We ran r2SCAN meta-GGA on a Mo-for-Ti substitution (6-fold site) in Ti<sub>3</sub>NiGe<sub>2</sub>Si<sub>2</sub> (space group Pm, no. 6) (1 of 12 replaced) and found that its substitution energy is 0.8 eV.

We ran r²SCAN+rVV10 on a Sb-for-Se substitution (site 2 of 3) in a sheet of CuNb<sub>2</sub>Se<sub>6</sub> (1 of 18 replaced) (remark: doubtful: it includes the strain energy of another functional's geometry) and found that its substitution energy is 1.5 eV.

We ran BEEF-vdW on an O-for-N substitution (next to 1 Hf and 5 Zr) in Hf<sub>3</sub>Zr<sub>2</sub>N<sub>5</sub> (space group I4/mmm, no. 139) (1 of 25 replaced) (remark: doubtful: it includes the strain energy of another functional's geometry) and found that its substitution energy is -1.5 eV.

We ran r2SCAN meta-GGA on a Ti-for-Ga substitution in chalcopyrite silver gallium selenide (1 of 8 replaced) and found that its substitution energy is -0.8 eV.

When a Sn-for-Ga substitution in Ga<sub>2</sub>AlAs<sub>3</sub> (space group I-4m2, no. 119) (biaxial ε<sub>∥</sub> = -1.2% on (001), doping level 1/10) is calculated with SevenNet-0 (machine-learned potential), the substitution energy is 0.8 eV.

When a P-for-Se substitution in CdInAlSe<sub>4</sub> (space group I-4, no. 82) (1 of 20 replaced) is calculated with DFT (PBEsol), the substitution energy is 2.0 eV.

When a Sb-for-Cd substitution (site 2 of 2) in MgCd<sub>2</sub>Zn<sub>3</sub>Se<sub>6</sub> (space group Cm, no. 8) (1 of 6 replaced) is calculated with PET-OMat-S (machine-learned potential), the substitution energy is 2.1 eV.

When a Ga-for-Au substitution in Sr<sub>2</sub>Pt<sub>3</sub>AuSi<sub>4</sub> (space group P-4m2, no. 115) (1 of 4 replaced) is calculated with PET-OMAD-S (machine-learned potential), the substitution energy is 0.1 eV.

When a Hf-for-In substitution in ZnInAlTe<sub>4</sub> (space group I-4, no. 82) (1 of 5 replaced) is calculated with PET-OMat-S (machine-learned potential), the substitution energy is 0.1 eV.

When a Pd-for-Ga substitution in Mo<sub>2</sub>GaC MAX phase (1 of 8 replaced) is calculated with HSE06 hybrid DFT, the substitution energy is 0.2 eV.

We ran DFT (PBEsol) on Cl substituting for F (site 1 of 2) in a sheet of PdTaF6 (1 in 24) and found that its substitution energy is 1.7 eV.

We ran r2SCAN meta-GGA on an Al-for-Ga substitution (10-fold site) in Mg<sub>6</sub>Ga<sub>5</sub>N (space group R-3c, no. 167) (1 of 10 replaced) and found that its substitution energy is 0.4 eV.

When a Cr-for-Re substitution (next to 3 Re, 1 S, 3 Se and 2 Te) in Re<sub>2</sub>SSe<sub>2</sub>Te (space group P-1, no. 2) (1 of 12 replaced) is calculated with HSE06+D3(BJ), the substitution energy is 0.3 eV.

We ran MACE-MPA-0 (machine-learned potential) on In substituting for Sn in Ti3Sn (space group Pm-3m) (1 in 8) and found that its substitution energy is 0.7 eV.

When Pd substituting for In in YInO3 (space group P63cm) (1 in 6) is calculated with r2SCAN meta-GGA, the substitution energy is 4.3 eV.

When a Ga-for-Si substitution (4-fold site) in Ge<sub>2</sub>SiN<sub>4</sub> (space group R3m, no. 160) (1 of 4 replaced) is calculated with SevenNet-0 (machine-learned potential), the substitution energy is 1.8 eV.

We ran SG4 on Zn substituting for Pt in Pt2NiGa (space group P4/mmm) (1 in 16) and found that its substitution energy is -0.1 eV.

When Br substituting for Te (site 1 of 2) in Hf4SnSe8Te2 (space group P3m1) (1 in 6) is calculated with PET-OMAD-S (machine-learned potential) (remark: doubtful: it includes the strain energy of another functional's geometry), the substitution energy is -1.0 eV.

When a Se-for-Te substitution in ZrOTe (space group P4/nmm, no. 129) (1 of 8 replaced) is calculated with rVV10, the substitution energy is -0.7 eV.

When an Ag-for-Ir substitution in Mg<sub>2</sub>IrAl<sub>3</sub> (space group R-3m, no. 166) (1 of 8 replaced) is calculated with HSE06 hybrid DFT, the substitution energy is 2.4 eV.

We ran r²SCAN+rVV10 on a Ni-for-Mg substitution in magnesium cyanamide (space group R-3m, no. 166) (1 of 16 replaced) and found that its substitution energy is 3.3 eV.

When an Al-for-Si substitution in Fe<sub>5</sub>B<sub>2</sub>Si (space group Fmmm, no. 69) (1 of 4 replaced) is calculated with HSE06 hybrid DFT (remark: doubtful: it includes the strain energy of another functional's geometry), the substitution energy is 0.8 eV.

When Pb substituting for Ag in Ag2IrF6 (space group P-31m) (1 in 6) is calculated with DFT-LDA (remark: doubtful: it includes the strain energy of another functional's geometry), the substitution energy is -3.2 eV.

We ran MACE-MPA-0 (machine-learned potential) on a B-for-P substitution in chalcopyrite-type CuPN<sub>2</sub> (1 of 8 replaced) and found that its substitution energy is -0.6 eV.